Simulation summary

MoRuP (space group Pnma), (210) surface
functional: PET-MAD (on structures that it relaxed, not DFT)
dissociative adsorption barrier of gas-phase N2 (MLIP, on MLIP-relaxed structures): 1.74 eV
activation energy for N2* dissociation (ML potential energies and geometries): 2.37 eV

SrCaTi2O6 (space group Pmc21, orthorhombic)
functional: r2SCAN meta-GGA
calculated minimum direct band gap: 2.78 eV